DFT results

clean (001) surface of C54-TiSi2, HfCl4 adsorbed on a full inhibitor layer of trimethoxy(propyl)silane (bound by Si(nPr)(OMe)3 → SiC5H13O2* + CH3O*; 1.3 per nm²), less one molecule per cell,, 1.57 nm² surface unit cell by r2SCAN+rVV10 (remark: the slab has a lower form) -> shortest chlorine–titanium distance, from the molecule to the surface 2.45 angstrom, shortest hafnium–silicon distance, from the molecule to the surface 2.60 angstrom, h(Hf) of the precursor above the uppermost heavy atom of the unperturbed layer -1.5 angstrom, Bader charge of the adsorbate -0.95 e
amorphous TiO2 with 4.1 OH per nm², HfCl4 adsorbed on a full inhibitor layer of (dimethylamino)trimethylsilane (bound by SiMe3(NMe2) + H* → SiC3H9* + C2H7N; 3.4 per nm²), less one molecule per cell,, 1.46 nm² cell by r2SCAN+rVV10 (remark: one patch of a glass that a learned potential made) -> shortest chlorine–titanium distance, from the molecule to the surface 2.62 angstrom, shortest hafnium–oxygen distance, from the molecule to the surface 2.09 angstrom, h(Hf) of the precursor above the uppermost heavy atom of the unperturbed layer -2.6 angstrom, Bader charge of the adsorbate -0.10 e